{"compound": "orthorhombic Fe2Co2PdNi3", "space_group": "#25", "system": "+3% biaxial strain parallel to (001)", "method": "PBEsol", "lattice constant a [Å]": 3.666, "lattice constant b [Å]": 3.676, "lattice constant c [Å]": 6.789, "density [g/cm³]": 9.294, "mean distance to the nearest neighbour [Å]": 2.463, "shortest distance from Pd to its first shell of neighbours [Å]": 2.538}